DFT results

The band of the Si-O stretch of OH bonded to Si (mixed with the motion of the slab's own bonds; the lower in wavenumber of 2 such; 2 modes per cell) at the reacting site after the step O-H* + O-HfCl3* → (O)2HfCl2* + HCl (earlier: HfCl4 binds at O-H and loses Cl as HCl) on amorphous SiO2 slab bearing 4.1 OH per square nanometer of surface (1.5 nm² per periodic cell) was studied in rev-vdW-DF2 (remark: such values missed their lab check in r2SCAN+rVV10; one small patch, and a learned potential made the glass; the product may have lower forms), where its harmonic wavenumber (intensity-weighted mean) equals 931 cm-1.

Within PBEsol at r²SCAN's lattice, a defect pair of magnesium at the silicon position and the hydrogen interstitial in 4H-SiC (4H polytype, charge -1, Cs symmetry, local vibrational mode: the 2nd highest of 3, a bend or wag of H across its bond to C) is found to have a harmonic wavenumber of 1352 cm-1.

The hydrogen interstitial in cubic Sc2O3 (charge +1, C1 symmetry, local vibrational mode: the 3rd highest of 3, a bend or wag of H across its bond to O) was studied in r²SCAN, where its harmonic wavenumber equals 880 cm-1.

A gain peak (mostly the bend of NH bonded to two Si; the lower in wavenumber of 2 such) in the infrared difference spectrum (after less before, reacting groups only, field normal to the surface, 20 cm-1 line width) of the step N-H* + SiMe2(NMe2)2 → N-SiMe(NMe2)2* + CH4 on β-Si3N4(0001) with 6.0 NH2 and 6.0 NH per nm² (1.5 nm² cell) was studied in r²SCAN+rVV10 (remark: such values missed their lab check in r2SCAN+rVV10; the product may have lower forms), where its harmonic wavenumber equals 1196 cm-1.

Within ωB97X-D3(BJ), gaseous MoHF2 (name: difluorohydridomolybdenum) is found to have a harmonic wavenumber (mode 1 of 6 in ascending order) of 113 cm-1, a harmonic wavenumber (mode 2 of 6 in ascending order) of 171 cm-1, a harmonic wavenumber (mode 3 of 6 in ascending order) of 585 cm-1, a harmonic wavenumber (mode 4 of 6 in ascending order) of 683 cm-1, a harmonic wavenumber (mode 5 of 6 in ascending order) of 723 cm-1 and a harmonic wavenumber (mode 6 of 6 in ascending order) of 1915 cm-1.

gaseous As(SH) (name: (sulfanyl)arsenic) was studied in ωB97X-D3(BJ), where its harmonic wavenumber (mode 1 of 3 in ascending order) equals 430 cm-1, its harmonic wavenumber (mode 2 of 3 in ascending order) equals 717 cm-1 and its harmonic wavenumber (mode 3 of 3 in ascending order) equals 2732 cm-1.

The band of the antisymmetric Ge-H stretch of GeH3 bonded to Si (2 modes per cell) at the reacting site after the step GeH4(g) → GeH3* + H* (at an adatom and the nearest rest atom (bare Si and bare Si)) on clean Si(111)-2×2 with adatoms (1.5 nm² per periodic cell) was studied in rev-vdW-DF2 (remark: the product may have lower forms), where its harmonic wavenumber (intensity-weighted mean) equals 2063 cm-1.

A defect pair of carbon at the aluminum position and hafnium at the aluminum position in alpha-Al2O3 (charge +2, C3 symmetry, local vibrational mode: the highest of 2, 2-fold degenerate) was studied in RPBE at r²SCAN's lattice (remark: its lab check passed, but had no case like this), where its harmonic wavenumber equals 1381 cm-1.

Within PBEsol at r²SCAN's lattice, interstitial O next to interstitial O in monoclinic ZrO2 [P21/c] (charge +2, C1 symmetry, local vibrational mode: the highest of 2, mainly a stretch of O-O) (remark: its lab check passed, but had no case like this) is found to have a harmonic wavenumber of 887 cm-1.

Within PBEsol, the band of the antisymmetric Hf-Cl stretch of Cl bonded to Hf (2 modes per cell) at the reacting site after the step Ge-H* + HfCl4 → Ge-HfCl3* + HCl on fully H-covered Ge(111) surface (one terminal H per first-layer Ge) (1.2 nm² per periodic cell) (remark: the product may have lower forms) is found to have a harmonic wavenumber (intensity-weighted mean) of 394 cm-1.

Li on Zn's site next to interstitial H in InGaZnO4 [P2/m] (Ga and Zn ordered in rows, charge 0, C1 symmetry, local vibrational mode: the 3rd highest of 3, a bend or wag of H across its bond to O) was studied in PBEsol at r²SCAN's lattice, where its harmonic wavenumber equals 1064 cm-1.

Within PBEsol, the band of the rock of OH2 bonded to Ga (3 modes per cell) on GaN(0001) with Ga on-top site coverages θ(OH) = 0.75 and θ(H2O) = 0.25 (1.0 nm² per periodic cell) (remark: the slab has an unscreened polarization field) is found to have a harmonic wavenumber (intensity-weighted mean) of 1212 cm-1.

The band of the bend of OH bonded to two Hf (the higher in wavenumber of 2 such; one mode per cell) at the reacting site after the step O-H* + SiMe3Cl → O-SiMe3* + HCl on hydroxylated m-HfO2(-111) surface (OH coverage: 2.3 nm⁻² terminal, 2.3 nm⁻² bridging) (1.3 nm² per periodic cell) was studied in rev-vdW-DF2 (remark: such values missed their lab check in r2SCAN+rVV10; the product may have lower forms), where its harmonic wavenumber equals 975 cm-1.

Within RPBE, a defect pair of nitrogen at the selenium position and the hydrogen interstitial in 2H-WSe2 (2H polytype, at the measured lattice, charge 0, C3v symmetry, local vibrational mode: the highest of 5, mainly a stretch of N-H) is found to have a harmonic wavenumber of 3425 cm-1.

gaseous MgI2⁺ (doublet, cation of: magnesium diiodide) was studied in ωB97X-D3(BJ), where its harmonic wavenumber (mode 1 of 3 in ascending order) equals 93 cm-1, its harmonic wavenumber (mode 2 of 3 in ascending order) equals 297 cm-1 and its harmonic wavenumber (mode 3 of 3 in ascending order) equals 365 cm-1.

gaseous MoFCl⁻ (sextet, anion of: chlorofluoromolybdenum) was studied in ωB97X-D3(BJ), where its harmonic wavenumber (mode 1 of 4 in ascending order) equals 79 cm-1, its harmonic wavenumber (mode 2 of 4 in ascending order) equals 81 cm-1, its harmonic wavenumber (mode 3 of 4 in ascending order) equals 284 cm-1 and its harmonic wavenumber (mode 4 of 4 in ascending order) equals 474 cm-1.

Within r²SCAN+rVV10, the band of the antisymmetric Si-H stretch of SiH3 bonded to Si (4 modes per cell) at the reacting site after the step Si2H6(g) → SiH3* + SiH3* (at the two atoms of one dimer (bare Si and bare Si)) on otherwise H-terminated Si0.5Ge0.5(001)-(2×1) (2.5 nm² per periodic cell) (remark: the product may have lower forms) is found to have a harmonic wavenumber (intensity-weighted mean) of 2208 cm-1, an anharmonic wavenumber (Morse estimate) of 2131 cm-1 and a harmonic wavenumber with D in place of H of 1596 cm-1.

Within HSE06 at r²SCAN's lattice, the hydrogen interstitial in Si2N2O [Cmc21] (charge -1, C1 symmetry, local vibrational mode: the 2nd highest of 2, a bend or wag of H across its bond to Si) (remark: may lie within the host's longitudinal optical band) is found to have a harmonic wavenumber of 1280 cm-1.

Within PBEsol at r²SCAN's lattice, B on Mg's site next to Ti on Mg's site in MgO [Fm-3m] (charge +2, C1 but nearly Cs symmetry, local vibrational mode: the 3rd highest of 4, mostly of atoms other than the defect's B) (remark: its lab check passed, but had no case like this) is found to have a harmonic wavenumber of 843 cm-1.

Within ωB97X-D3(BJ), gaseous [(LiCl)2]⁻ (doublet, rearranged, anion of: lithium chloride dimer) (remark: the ion is at best metastable) is found to have a harmonic wavenumber (mode 1 of 6 in ascending order) of 49 cm-1, a harmonic wavenumber (mode 2 of 6 in ascending order) of 136 cm-1, a harmonic wavenumber (mode 3 of 6 in ascending order) of 139 cm-1, a harmonic wavenumber (mode 4 of 6 in ascending order) of 203 cm-1, a harmonic wavenumber (mode 5 of 6 in ascending order) of 435 cm-1 and a harmonic wavenumber (mode 6 of 6 in ascending order) of 659 cm-1.

gaseous SeO2F⁻ (singlet, anion of: fluorodioxoselenium) was studied in ωB97X-D3(BJ), where its harmonic wavenumber (mode 1 of 6 in ascending order) equals 275 cm-1, its harmonic wavenumber (mode 2 of 6 in ascending order) equals 308 cm-1, its harmonic wavenumber (mode 3 of 6 in ascending order) equals 408 cm-1, its harmonic wavenumber (mode 4 of 6 in ascending order) equals 496 cm-1, its harmonic wavenumber (mode 5 of 6 in ascending order) equals 965 cm-1 and its harmonic wavenumber (mode 6 of 6 in ascending order) equals 970 cm-1.

Within ωB97X-D3(BJ), gaseous SiF3 (name: silicon trifluoride) is found to have a harmonic wavenumber (mode 1 of 6 in ascending order) of 285 cm-1, a harmonic wavenumber (mode 2 of 6 in ascending order) of 286 cm-1, a harmonic wavenumber (mode 3 of 6 in ascending order) of 402 cm-1, a harmonic wavenumber (mode 4 of 6 in ascending order) of 830 cm-1, a harmonic wavenumber (mode 5 of 6 in ascending order) of 954 cm-1 and a harmonic wavenumber (mode 6 of 6 in ascending order) of 954 cm-1.